How well do first-principles methods describe U2Co3Si5 (Ibam)?

Band gap: expt.: 0 eV (a metal, no gap) | calculated: DFT (r2SCAN) 0.00 eV
Density: expt.: 8.79 g/cm³ (X-ray density, X-ray diffraction) | calculated: DFT (r2SCAN) 8.91 g/cm³